First-principles data

Calculations on isolated aluminum adatom on an unsupported 2H-MoSe$_2$ monolayer with r²SCAN+rVV10 with spin–orbit coupling (remark: depends on the cell's size; a carrier spreads over the cell; such values missed their lab check) yield an ε(0/+1) − E$_v$ of 1.07 eV, an E$_c$ − ε(0/+1) of 0.39 eV and a Fermi-level position of the +1/0 charge-state transition, with the vacuum level as zero of -4.41 eV.
Calculations on an isolated neutral He–B atom pair (lowest-lying state found, measured from the free-atom dissociation limit) with scalar-relativistic Hartree-Fock (remark: not checked against measurements) yield a pair interaction energy at an interatomic distance of 1.2 Å of 2.489 eV, a pair interaction energy at an interatomic distance of 1.3 Å of 1.997 eV, a pair interaction energy at an interatomic distance of 1.4 Å of 1.604 eV, a pair interaction energy at an interatomic distance of 1.5 Å of 1.279 eV, a pair interaction energy at an interatomic distance of 1.6 Å of 1.007 eV and a pair interaction energy at an interatomic distance of 1.8 Å of 0.603 eV.